First-principles data

PBEsol run on tetragonal Al2GaY in P4/mmm, Al-site Tl (Tl(Al)), 1 in 16 finished: average DOS within approximately ±0.4 eV of the Fermi level = 0.347 states/eV per atom
r2SCAN+SOC run on Ti2PBi in P63/mmc finished: average DOS within approximately ±0.4 eV of the Fermi level = 0.528 states/eV per atom
vdW-DF3-opt1 run on cubic Al8CoRh7 in Fd-3m, far pair finished: average DOS within approximately ±0.4 eV of the Fermi level = 0.375 states/eV per atom
r2SCAN+D3(BJ) run on Y3TiGa12 in P4/mmm, neutral N interstitial, 32-atom cell finished: average DOS within approximately ±0.4 eV of the Fermi level = 0.379 states/eV per atom
r2SCAN run on tetragonal C5Ge2Si7 in I-4m2 finished: average DOS within approximately ±0.4 eV of the Fermi level = 0.165 states/eV per atom
r2SCAN+rVV10 run on triclinic ordered PtS0.25Se1.25Te0.5 in P1, neutral Se antisite on the Pt site (Se(Pt)) (site 4 of 4), 24-atom cell finished: average DOS within approximately ±0.4 eV of the Fermi level = 0.260 states/eV per atom
OFR2 run on Ag in Fm-3m (remark: doubtful) finished: average DOS within approximately ±0.4 eV of the Fermi level = 0.292 states/eV per atom
PBEsol run on tetragonal O4Sr2Ta in I4/mmm finished: average DOS within approximately ±0.4 eV of the Fermi level = 0.342 states/eV per atom
r2SCAN run on trigonal CoHf6P2 in P31m, Hf-site Mo (Mo(Hf)) (14-fold site), 1 in 18 finished: average DOS within approximately ±0.4 eV of the Fermi level = 0.628 states/eV per atom
r2SCAN run on orthorhombic Al6Fe in Cmcm, Al-site As (As(Al)) (site 3 of 3), 1 in 24 finished: average DOS within approximately ±0.4 eV of the Fermi level = 0.356 states/eV per atom
r2SCAN run on cubic F6HgNaRb2 in Fm-3m, Hg-site Cd (Cd(Hg)), 1 in 4 (remark: doubtful: the cells may differ in a second way, such as a distortion that only some of them made, so their differences needn't come from the stated change) finished: average DOS within approximately ±0.4 eV of the Fermi level = 0.492 states/eV per atom
optPBE-vdW run on rhombohedral CuGaSr2 in R3m finished: average DOS within approximately ±0.4 eV of the Fermi level = 0.819 states/eV per atom